DFT results

r²SCAN run on Sc9C2S8 (space group P-1) finished: heat of formation = -1.9 eV/atom
r²SCAN run on Cr2Ge3Sn2Ti4 (space group Ibam) finished: heat of formation = -0.4 eV/atom
r²SCAN run on CdSe2Zn (space group P-4m2) finished: heat of formation = -0.8 eV/atom
r²SCAN run on rock salt cadmium oxide finished: heat of formation = -1.3 eV/atom [experiment: formation enthalpy = -256.1 kJ/mol (monteponite, 298 K)]
r²SCAN run on LaN5W4 (space group P4/mmm) finished: heat of formation = -0.8 eV/atom
r2SCAN+rVV10 run on BeMgTe2 (space group I-42d) finished: heat of formation = -0.7 eV/atom
r2SCAN+U run on BaNi2O6Si (space group R-3m) finished: heat of formation = -2.1 eV/atom
r2SCAN+U run on CeO4Tm2 (space group R-3m) finished: heat of formation = -3.8 eV/atom
r2SCAN+U run on CoLi3O6Rh2 (space group C2/m) finished: heat of formation = -1.6 eV/atom
r2SCAN+U run on Magnéli phase O11Ti6 finished: heat of formation = -3.3 eV/atom [experiment: formation enthalpy = -5248.1 kJ/mol (298 K)]
r2SCAN+rVV10 run on AlMgSb (space group P-3m1) finished: heat of formation = -0.3 eV/atom
r²SCAN run on CdCuO2 (space group I4_1/a) finished: heat of formation = -0.9 eV/atom